DFT results

r²SCAN gives TbWB4 [Pbam] a mean phonon frequency (Tb) of 145 cm-1, a mean phonon frequency (W) of 184 cm-1 and a mean phonon frequency (B) of 613 cm-1.
r²SCAN gives TaRh$_{2}$ [#62] a mean phonon frequency (Ta) of 126 cm-1 and a mean phonon frequency (Rh) of 155 cm-1.
r2SCAN+U+rVV10 gives double perovskite Cs2NaFeCl6 [Fm-3m] a mean phonon frequency (Cs) of 58 cm-1, a mean phonon frequency (Na) of 164 cm-1, a mean phonon frequency (Fe) of 189 cm-1 and a mean phonon frequency (Cl) of 152 cm-1.
r²SCAN gives Li$_{2}$SrSnS$_{4}$ [#121] a mean phonon frequency (Li) of 299 cm-1, a mean phonon frequency (Sr) of 97 cm-1, a mean phonon frequency (Sn) of 152 cm-1 and a mean phonon frequency (S) of 220 cm-1.
r²SCAN gives BaMgGe [#129] a mean phonon frequency (Ba) of 77 cm-1, a mean phonon frequency (Mg) of 212 cm-1 and a mean phonon frequency (Ge) of 124 cm-1.
r2SCAN+U predicts that ZnMn4O8 [R-3m] has a mean phonon frequency of 384 cm-1, a Debye temperature of the mean phonon frequency of 737 K, a widest phonon gap of 0 cm-1, a zero point energy of 71.5 meV/atom and an isochoric specific heat at 298 K of 0.581 J/(g K).
r²SCAN gives Rb2In3 [I4/mmm] a mean phonon frequency (Rb) of 56 cm-1 and a mean phonon frequency (In) of 86 cm-1.
r2SCAN+rVV10 predicts that SrSb$_{2}$F$_{12}$ [#2] has a mean phonon frequency (Sr) of 108 cm-1, a mean phonon frequency (Sb) of 246 cm-1 and a mean phonon frequency (F) of 328 cm-1.
r²SCAN predicts that Sc$_{5}$Sn$_{3}$ [#193] has a mean phonon frequency (Sc) of 182 cm-1 and a mean phonon frequency (Sn) of 121 cm-1.
r2SCAN+U predicts that Al$_{4}$Cr$_{2}$O$_{9}$ [#165] has a mean phonon frequency (Al) of 423 cm-1, a mean phonon frequency (Cr) of 339 cm-1 and a mean phonon frequency (O) of 528 cm-1.
r²SCAN predicts that CuNb$_{2}$O$_{6}$ (copper niobate) [#60] has a mean phonon frequency (Cu) of 199 cm-1, a mean phonon frequency (Nb) of 247 cm-1 and a mean phonon frequency (O) of 444 cm-1.
r²SCAN gives β-lead dioxide a mean phonon frequency of 296 cm-1, a Debye temperature of the mean phonon frequency of 568 K, a widest phonon gap of 80 cm-1, a zero point energy of 55.1 meV/atom and an isochoric specific heat at 298 K of 0.255 J/(g K).
r²SCAN gives KNb$_{3}$O$_{8}$ (potassium triniobate) [#63] a mean phonon frequency (K) of 112 cm-1, a mean phonon frequency (Nb) of 261 cm-1 and a mean phonon frequency (O) of 429 cm-1.
r²SCAN predicts that EuIrGe$_{2}$ [#63] has a mean phonon frequency (Eu) of 86 cm-1, a mean phonon frequency (Ir) of 116 cm-1 and a mean phonon frequency (Ge) of 161 cm-1.
r2SCAN+U predicts that Mg2VO4 [I41/amd] has a mean phonon frequency (Mg) of 340 cm-1, a mean phonon frequency (V) of 332 cm-1 and a mean phonon frequency (O) of 449 cm-1.
r2SCAN+U gives Sr2FePdO6 [R-3] a mean phonon frequency of 285 cm-1, a Debye temperature of the mean phonon frequency of 547 K, a widest phonon gap of 80 cm-1, a zero point energy of 53.0 meV/atom and an isochoric specific heat at 298 K of 0.480 J/(g K).
r²SCAN gives Al$_{4}$GeO$_{8}$ [#12] a mean phonon frequency (Al) of 453 cm-1, a mean phonon frequency (Ge) of 289 cm-1 and a mean phonon frequency (O) of 531 cm-1.
r2SCAN+rVV10 predicts that GeTeSe [#1] has a mean phonon frequency (Ge) of 185 cm-1, a mean phonon frequency (Te) of 97 cm-1 and a mean phonon frequency (Se) of 128 cm-1.
r²SCAN predicts that ScTi$_{2}$N$_{3}$ [#71] has a mean phonon frequency (Sc) of 312 cm-1, a mean phonon frequency (Ti) of 250 cm-1 and a mean phonon frequency (N) of 518 cm-1.
r2SCAN+rVV10 gives MgInSb [#62] a mean phonon frequency (Mg) of 192 cm-1, a mean phonon frequency (In) of 67 cm-1 and a mean phonon frequency (Sb) of 94 cm-1.
r²SCAN predicts that SrPtTeO$_{6}$ [#149] has a mean phonon frequency (Sr) of 132 cm-1, a mean phonon frequency (Pt) of 201 cm-1, a mean phonon frequency (Te) of 254 cm-1 and a mean phonon frequency (O) of 473 cm-1.
r²SCAN gives UTiNb$_{2}$O$_{10}$ [#70] a mean phonon frequency (U) of 128 cm-1, a mean phonon frequency (Ti) of 295 cm-1, a mean phonon frequency (Nb) of 268 cm-1 and a mean phonon frequency (O) of 417 cm-1.
r²SCAN predicts that Sc$_{5}$As$_{4}$Te [#71] has a mean phonon frequency (Sc) of 194 cm-1, a mean phonon frequency (As) of 166 cm-1 and a mean phonon frequency (Te) of 124 cm-1.
r2SCAN+rVV10 gives CuCr$_{2}$Te$_{4}$ [#227] a mean phonon frequency (Cu) of 145 cm-1, a mean phonon frequency (Cr) of 203 cm-1 and a mean phonon frequency (Te) of 115 cm-1.